{"formula": "SnMoS₄ (tin molybdenum sulfide)", "sg": "P3m1", "case": "under 2 GPa pressure", "xc": "LDA", "density of electronic states g(E) within roughly 0.2 eV on either side of the Fermi level [states/eV per atom]": 0.212}